1. Pt$_2$PoSe$_3$ in C2/m, #12: r²SCAN+rVV10 platinum 5d density of states at the Fermi energy per eV per platinum atom 0.051, polonium 6p density of states at the Fermi energy per eV per polonium atom 0.15, selenium 4p density of states at the Fermi energy per eV per selenium atom 0.11
2. Na$_2$MgZrTe$_4$ in P2/m, #10: r2SCAN meta-GGA r2SCAN band gap without spin-orbit coupling 0.38 eV
3. MgRh$_2$Cu in C2/m, #12: r2SCAN meta-GGA electric field gradient V$_{zz}$ at Mg -1.60 ×10²¹ V/m², Mg-site field-gradient asymmetry parameter 0.36, absolute value of the nuclear quadrupole coupling constant of magnesium 7.68 MHz, highest NQR transition frequency for Mg 2.25 MHz, electric field gradient V$_{zz}$ at Rh -5.19 ×10²¹ V/m², Rh-site field-gradient asymmetry parameter 0.14
4. FeNi$_4$ in Immm, #71: r2SCAN meta-GGA logarithmic derivative of the magnetic moment with respect to volume 0.58, bulk modulus B 211 GPa
5. ScFe$_3$Co$_8$Ga$_4$ in R-3m, #166: r2SCAN meta-GGA formation energy per atom -0.25 eV per atom
6. TiNb$_{14}$Al in P4/mmm, #123: r2SCAN meta-GGA magnetic moment 0.00 μB per atom
7. Ba$_5$Mo$_2$O$_{10}$ in Cc, #9: r²SCAN+U occupation n_5p per Ba atom 5.8, barium 5p band centre (filled states only, valence band top at zero) -12.25 eV, occupation n_4d per Mo atom 3.5, molybdenum 4d band centre (filled states only, valence band top at zero) -4.91 eV, occupation n_2p per O atom 5.0, oxygen 2p band centre (filled states only, valence band top at zero) -3.31 eV
8. Li$_2$CaTa$_2$O$_7$ in I4/mmm, #139: r2SCAN meta-GGA absolute value of the nuclear quadrupole coupling constant of calcium 0.119 MHz, highest NQR transition frequency for Ca 0.025 MHz, electric field gradient V$_{zz}$ at Ta -13.6 ×10²¹ V/m², Ta-site field-gradient asymmetry parameter 0.00, absolute value of the nuclear quadrupole coupling constant of tantalum 1039 MHz, highest NQR transition frequency for Ta 223 MHz